{"formula": "SbSBr", "sg": "Pnma", "xc": "PBE", "net moment [μB per atom]": 0.00}
{"formula": "W3S14", "sg": "C2", "case": "no spin", "xc": "r2SCAN+rVV10", "density [g/cm³]": 4.11, "cohesive energy [eV/atom]": 4.45}
{"formula": "P8Cl", "sg": "C2/m", "xc": "r2SCAN+rVV10", "volume [Å³ per atom]": 20.6}
{"formula": "Fe3CoB2", "sg": "Cmcm", "xc": "r2SCAN", "energy of formation [eV per atom]": -0.24}